Computed values

Q: What does DD-r²SCAN give for the V(Ga)–Sn(Ga) pair in wurtzite gallium nitride (lowest-energy structure taken separately for each charge) (remark: not checked against measurements)?
A: The charge-state transition level (1−/2−) referenced to the VBM is 2.27 eV, the pressure coefficient of the (-1/-2) transition level relative to the valence band maximum is 4 meV/GPa and the pressure coefficient of the energy separation from the (-1/-2) level up to the CBM is 33 meV/GPa.

Q: What does PBEsol on r²SCAN geometries give for an interstitial Ni atom in amorphous hydrogenated silicon carbonitride, a-SiCN:H, containing 21 at.% H (lowest-energy site per supercell, averaged over supercells) (remark: not checked against measurements; the glass is a bond-switching model; the guest binds to a flaw of the glass in some cells; charge or spin leaves the guest in some cells; inside a band)?
A: The charge-state transition level (3+/2+) referenced to the VBM is -0.53 eV.

Task: estimate the HSE06 result for interstitial N in monoclinic ZrO2 (P21/c) (net spin 0 μB at charge +3 and 1 μB at charge +2).
Answer: charge-state transition level (3+/2+) referenced to the VBM 1.20 eV and charge-state transition level (3+/2+) under the CBM 4.09 eV

Q: What does HSE06 give for Ir(Zn) in ordered Mg₀.₅Zn₀.₅O (Pmc2₁) (ordered phase of the alloy) (remark: spin-orbit coupling matters here, and is left out; less sure for a partly filled d or f shell; a charge may not be stable; the host's gap may be too narrow)?
A: The charge-state transition level (0/1−) referenced to the VBM is 3.82 eV and the charge-state transition level (0/1−) under the CBM is 0.04 eV.

Q: What does r2SCAN give for Ni(Ga) in ZB gallium arsenide (lowest-energy structure taken separately for each charge)?
A: The charge-state transition level (0/1−) referenced to the VBM is 0.32 eV, the pressure coefficient of the (0/-1) transition level relative to the valence band maximum is 5 meV/GPa and the pressure coefficient of the energy separation from the (0/-1) level up to the CBM is 105 meV/GPa.
Measurements on GaAs (F-43m) find a defect level above the valence band of 0.21 eV (for Ni, deep acceptor).

Task: estimate the r²SCAN+rVV10 with HSE06 band edges result for Pd on Ge's site in Ge4SeS3 (P-1) (an ordered alloy, on the 2i site with 2 S + 1 Se neighbours at a mean 2.48 Å) (remark: less sure for a partly filled d or f shell; a charge may not be stable).
Answer: charge-state transition level (0/1−) referenced to the VBM 0.59 eV, charge-state transition level (0/1−) under the CBM 1.02 eV, charge-state transition level (1−/2−) referenced to the VBM 0.82 eV and charge-state transition level (1−/2−) under the CBM 0.80 eV

Q: What does DD-r²SCAN give for the Oᵢ–Hᵢ pair in 4H-silicon carbide (spin-polarized, total moment 1 μB at charge state 0 and 0 μB at charge state -1, not the lowest-energy structure but a metastable one at charge state 0) (remark: one charge is never the lowest (negative U))?
A: The charge-state transition level (0/1−) referenced to the VBM is 0.82 eV and the charge-state transition level (0/1−) under the CBM is 2.68 eV.

Task: estimate the r2SCAN result for the Hf(Al)–Be(Al) pair in w-aluminum nitride (lowest-energy structure taken separately for each charge) (remark: not checked against measurements).
Answer: charge-state transition level (0/1−) referenced to the VBM 4.76 eV, pressure coefficient of the (0/-1) transition level relative to the valence band maximum 12 meV/GPa and pressure coefficient of the energy separation from the (0/-1) level up to the CBM 30 meV/GPa

Task: estimate the HSE06 result for the P(Si)–B(Si) pair in quartz (silica) (P3₂21) (spin-polarized, total moment 1 μB at charge state +1 and 0 μB at charge state 0, not the lowest-energy structure but a metastable one at charge state 0).
Answer: charge-state transition level (1+/0) referenced to the VBM 0.79 eV and charge-state transition level (1+/0) under the CBM 7.04 eV

Task: estimate the r²SCAN with HSE06 band edges result for Mo(Si) in silicon carbodiimide nitride (Si₂CN₄) (Aea2) (remark: less sure for a partly filled d or f shell; the host's gap may be too narrow).
Answer: charge-state transition level (2+/1+) referenced to the VBM 1.00 eV, charge-state transition level (2+/1+) under the CBM 4.77 eV, charge-state transition level (1+/0) referenced to the VBM 2.20 eV, charge-state transition level (1+/0) under the CBM 3.57 eV, charge-state transition level (0/1−) referenced to the VBM 3.84 eV and charge-state transition level (0/1−) under the CBM 1.93 eV

Task: estimate the HSE06 result for Nb(Zn) in zinc-blende ZnS (remark: less sure for a partly filled d or f shell; a charge may not be stable; the host's gap may be too narrow).
Answer: charge-state transition level (3+/2+) referenced to the VBM 0.22 eV and charge-state transition level (3+/2+) under the CBM 3.16 eV

Task: estimate the HSE06 result for Au on Ge's site in rutile GeO2 (P42/mnm) (net spin 0 μB at charge +1 and 1 μB at charge 0, in a metastable form at charge 0).
Answer: charge-state transition level (1+/0) referenced to the VBM 2.00 eV and charge-state transition level (1+/0) under the CBM 1.77 eV

Q: What does G₀W₀@r²SCAN + r²SCAN relaxation energies give for I on P's site in zinc-blende GaP (F-43m) (remark: a charge may not be stable; not converged with the cell's size; not checked against measurements)?
A: The charge-state transition level (2+/1+) referenced to the VBM is 1.81 eV and the charge-state transition level (1+/0) referenced to the VBM is 1.88 eV.

Q: What does HSE06 give for Re(Al) in CuAu-ordered Ga₀.₅Al₀.₅As (ordered phase of the alloy) (remark: spin-orbit coupling matters here, and is left out; less sure for a partly filled d or f shell; a charge may not be stable)?
A: The charge-state transition level (2+/1+) referenced to the VBM is 0.02 eV, the charge-state transition level (2+/1+) under the CBM is 1.82 eV, the charge-state transition level (0/1−) referenced to the VBM is 1.76 eV and the charge-state transition level (0/1−) under the CBM is 0.08 eV.

Q: What does DD-r²SCAN give for the Hᵢ–Ta(Hf) pair in monoclinic hafnium oxide (P2₁/c) (lowest-energy structure taken separately for each charge) (remark: not checked against measurements)?
A: The charge-state transition level (0/1−) referenced to the VBM is 5.44 eV, the pressure coefficient of the (0/-1) transition level relative to the valence band maximum is 26 meV/GPa and the pressure coefficient of the energy separation from the (0/-1) level up to the CBM is -18 meV/GPa.

Q: What does HSE06 give for Br on O's site in YAG (Y3Al5O12) (Ia-3d) (remark: a lower state may be missing; the host's gap may be too narrow; this method missed its lab check)?
A: The charge-state transition level (2+/1+) referenced to the VBM is 1.03 eV and the charge-state transition level (2+/1+) under the CBM is 5.26 eV.

Task: estimate the G₀W₀@r²SCAN + r²SCAN relaxation energies result for Agᵢ in ordered Hf₀.₅Zr₀.₅O₂ (P2₁) (ordered phase of the alloy) (remark: a lower state may be missing; less sure for a partly filled d or f shell; the carriers may be the host's own; the host's gap may be too narrow; the guest may have taken a host atom's site; not converged with the cell's size; not checked against measurements).
Answer: charge-state transition level (1+/1−) referenced to the VBM 4.40 eV

Q: What does DD-RSH-CAM give for Ruᵢ in rhombohedral lanthanum aluminate (R-3c) (remark: a lower state may be missing; less sure for a partly filled d or f shell; r2SCAN misplaces the host's 4f levels; the carriers may be the host's own; a charge may not be stable; the host's gap may be too wide; this method missed its lab check)?
A: The charge-state transition level (5+/4+) referenced to the VBM is 0.51 eV and the charge-state transition level (5+/4+) under the CBM is 5.91 eV.

Task: estimate the DD-PBE0 on r²SCAN geometries result for a single interstitial Ge atom in a-Zr₂Al₂O₇ (lowest-energy site per supercell, averaged over supercells) (remark: not checked against measurements; a learned potential made the glass).
Answer: charge-state transition level (4+/2+) referenced to the VBM 3.35 eV and charge-state transition level (2+/0) referenced to the VBM 4.41 eV

Task: estimate the r2SCAN result for a single interstitial Rh atom in a-GeSe₂ (lowest-energy site per supercell, averaged over supercells) (remark: not checked against measurements; a learned potential made the glass; the guest binds to a flaw of the glass in some cells; an electronic state is unsure).
Answer: charge-state transition level (1+/0) referenced to the VBM 0.58 eV and charge-state transition level (0/1−) referenced to the VBM 0.73 eV

Q: What does DD-RSH-CAM give for Agᵢ in 3R-molybdenum disulfide (remark: a lower state may be missing; a less sure level; may be too deep; less sure for a partly filled d or f shell; this method missed its lab check)?
A: The charge-state transition level (1+/0) referenced to the VBM is 1.17 eV and the charge-state transition level (1+/0) under the CBM is 0.15 eV.

Task: estimate the G₀W₀@r²SCAN + r²SCAN relaxation energies result for Bi(Ti) in tetragonal lead titanate (P4mm) (remark: spin-orbit coupling matters here, and is left out; the host's gap is unsure; not converged with the cell's size; not checked against measurements).
Answer: charge-state transition level (1+/1−) referenced to the VBM 1.08 eV

Q: What does r2SCAN give for Al on La's site next to Hf on La's site in hexagonal La2O3 (P-3m1) (in its lowest form at each charge) (remark: not checked against measurements)?
A: The charge-state transition level (1+/1−) referenced to the VBM is 4.03 eV, the pressure coefficient of the (+1/-1) transition level relative to the valence band maximum is 7 meV/GPa and the pressure coefficient of the energy separation from the (+1/-1) level up to the CBM is -6 meV/GPa.

Task: estimate the DD-RSH-CAM result for Pt(Hf) in CdI2-type hafnium disulfide (remark: spin-orbit coupling matters here, and is left out; less sure for a partly filled d or f shell).
Answer: charge-state transition level (0/1−) referenced to the VBM 1.78 eV and charge-state transition level (0/1−) under the CBM 0.29 eV